First-principles data

compound & symmetry & case & method & remark & result \\
\hline
BiZnCaSb & I4/mmm & - & r2SCAN-L & - & mean density of states in a window of roughly ±0.2 eV centred on E$_{F}$ 0.140 states/eV per atom \\
TiIr & P4/mmm & +5.4% shear strain between [001] and [100] & r2SCAN & - & mean density of states in a window of roughly ±0.2 eV centred on E$_{F}$ 0.865 states/eV per atom; average Fermi velocity 4.589 10⁵ m/s; strain energy per atom 10.72 meV atom⁻¹; stress in shear 4.287 GPa \\
ZnLaPS & R-3m & - & PBEsol & - & length of lattice vector a 4.316 Å; cell length c 33.15 Å; theoretical density 4.980 g/cm³; mean NN distance 2.574 Å \\
SrZnAsH & R-3m & - & r2SCAN & - & V/N 19.8 Å3/atom \\
Be5Fe & F-43m & - & PBEsol+DMFT & doubtful: differences from other cells or methods may come from unequal k-meshes, smearings or other settings & mass enhancement factor 1.772 \\
Pb$_{3}$Pt$_{2}$ & P-3m1 & - & PET-OMat-S (machine-learned potential) & - & lowest zone-center optical phonon frequency (negative if imaginary) 41.72 cm⁻¹ \\
CoMn$_{3}$V$_{2}$Ge$_{2}$ & R3m & - & HSE06 & doubtful & calculated E$_{g}$ (direct) 1.204 eV \\
C6H5I2N & P212121 & -1% biaxial strain in the (010) plane & HSEsol+SOC & - & calculated band gap 3.72 eV \\
CuPdRh$_{6}$ & C2/m & (001) plane strained biaxially by +1.5%, remaining dimensions unchanged & HSE06 & - & calculated band gap 0.00 eV \\
Pb$_{4}$BaS$_{5}$ & Immm & - & PET-MAD-S 1.6 (machine-learned potential) & - & formation energy per atom -1.05 eV/atom \\
Sc3Ir2Hg3 & P-62m & - & r2SCAN+SOC & - & mean density of states in a window of roughly ±0.2 eV centred on E$_{F}$ 0.576 states/eV per atom \\
Sr4AgAuO6 & Cmcm & at 20 GPa & PBEsol & - & calculated band gap 1.48 eV \\